Simulation summary

compound & space group & case & experiment & theory & remark & result \\
\hline
In2S (indium(I) sulfide) & Cmcm & -1.5% (001) biaxial strain & - & DFT (PBEsol) & - & density of states N(E) averaged over approximately EF ± 0.2 eV 0.243 states/eV per atom; average in-plane stress (tensile positive) -2.195 GPa \\
NbVRu & I4mm & - & - & hybrid DFT (HSE06) & - & bulk modulus B 250 GPa \\
LaNbO4 & Cmc21 & - & - & DFT (PBEsol) & - & enthalpy of formation -3.18 eV/atom \\
AgNaCdSiS4 & I-4 & - & - & DFT (r2SCAN) & - & enthalpy of formation -0.82 eV/atom \\
Pb2Hg2ZnS5 & I-4m2 & - & - & MACE-MPA-0 (machine-learned potential) & - & wavenumber of the lowest-lying optical phonon at the Brillouin zone centre (negative if imaginary) -36.84 1/cm \\
CsRbLiGaH6 & P3m1 & - & - & DFT (r2SCAN) & - & directionally averaged hole effective mass (harmonic mean) 0.896 m0 \\
Ag2Ir5 & I4/mmm & - & - & PET-MAD-S 1.6 (machine-learned potential) & - & enthalpy of formation 0.13 eV/atom \\
Mg4Bi2AsPO12 & Amm2 & P = 3 GPa & - & DFT (PBEsol) & - & cell volume per atom 12.3 Å³/atom \\
Li6SbAs & P-3m1 & 2/2 SL & - & DFT (PBEsol) & - & conduction-band effective mass 0.28 m0 \\
SrCa2PbTeSe3 & Pm & - & - & vdW-DF3-opt1 & - & cell volume per atom 28.9 Å³/atom \\
Zr2NiPb & P21/m & - & - & vdW-DF-C09 & doubtful: it includes the strain energy of another functional's geometry & enthalpy of formation -0.23 eV/atom \\
ZnPt2In & Pmm2 & +1% (010) biaxial strain & - & MACE-MPA-0 (machine-learned potential) & - & cell volume per atom 16.6 Å³/atom \\
NiAuIn & Imma & - & - & PBEsol+DMFT & - & maximum dynamically screened moment of a d shell in the paramagnetic state 0.072 μB; largest instantaneous d-electron local moment 0.979 μB; m*/m_band 1.302 \\
zinc-blende cadmium sulphide & F-43m & - & band gap = 2.42 eV (sphalerite, 298 K) & SCAN0 & - & calculated band gap Eg 2.98 eV \\
LaFClI & R3m & - & - & r2SCAN+D3(BJ) & - & cell volume per atom 27.7 Å³/atom \\
TiW2RuN4 & P-3m1 & - & - & r2SCAN-L & - & calculated band gap Eg 0.00 eV \\